We ran r²SCAN on YNb2Ru2 (space group I4/mmm) and found that its mean Bader basin volume (Y) is 16.4 Å³, its mean Bader basin volume (Nb) is 16.6 Å³ and its mean Bader basin volume (Ru) is 25.3 Å³.